KTl4F5 [I4/m] by r2SCAN meta-GGA → magnetization M 0.00 μ_B/atom
Tl2ZrS3 [P21/m] by r2SCAN meta-GGA → electron density-of-states effective mass 2.93 mₑ, minimum directional electron effective mass 0.51 mₑ, heaviest principal electron mass 26.81 mₑ, CB to CB+1 separation ΔE at the CBM k-point 0.24 eV, hole DOS mass 0.65 mₑ, hole effective mass in the lightest direction 0.19 mₑ
Si3H [P-3m1] by an independent-particle absorption spectrum (r2SCAN+D3, shifted to HSE06's gap) → high-frequency dielectric constant ε_∞ in the independent-particle approximation 8.35, absorption coefficient at 1310 nm 0.00 per μm, polarization anisotropy of the absorption onset 0.05 eV, theoretical blueshift of the optical absorption onset from the electronic band gap 1.73 eV
Cs2KSbCl6 [Fm-3m] by r2SCAN+rVV10 → density 3.10 g/cm³, E_hull (compound itself excluded from the hull) 25 meV atom⁻¹, cohesive energy E_c 3.18 eV atom⁻¹
In3PS2 [P3m1] by r2SCAN+rVV10 → conduction-band effective mass 0.13 mₑ
La3Tl4Ge [I4/mcm] by PBEsol, Reuss's bound at 300 K → Reuss lower bound on the bulk modulus at T = 300 K from GGA-PBEsol 55 GPa
Na2CaSbH [P4/mmm] by HSE06 hybrid DFT → V/N 21.7 Å³ per atom
Ba2YTiO5(OH) [Cm] by r2SCAN meta-GGA → theoretical bandgap 3.32 eV
NaGe2H2(OH) [R-3m] by r2SCAN+rVV10 → density 3.02 g/cm³, E_hull (compound itself excluded from the hull) 89 meV atom⁻¹, cohesive energy E_c 3.27 eV atom⁻¹
Ag3CuBr4 [P-43m] by r2SCAN+rVV10 → V/N 27.6 Å³ per atom
Na2ThSb2 [P-3m1] by r2SCAN, of the electrons alone, at long wavelengths → birefringence 0.710, refractive index n 3.209
MoRhB [Pnma] by r2SCAN meta-GGA → solar absorptance α_s (flat surface) 39 %, plasmonic quality factor −ε_1/ε_2 at 250 nm 0.14, reflectivity R(λ = 250 nm) 49 %, light transmittance τ_v of a layer of thickness 10 nm under daylight illumination 11 %, variation of reflectance R with polarisation at 250 nm 9 points, E_p,mid/E_p,max of the three principal plasma energies 0.99
wolframite-type InVO4 [P2/c] by r2SCAN+rVV10 → E_f -2.28 eV atom⁻¹
TlAgSe [F-43m] by HSE06 hybrid DFT → theoretical smallest direct gap 0.57 eV
BaSeS2 [P-421m] by DD-RSH-CAM with spin-orbit coupling → theoretical bandgap 2.58 eV
CaPb2F6 [P-3m1] by r2SCAN meta-GGA → density 6.54 g/cm³, E_hull (compound itself excluded from the hull) 19 meV atom⁻¹, cohesive energy E_c 4.54 eV atom⁻¹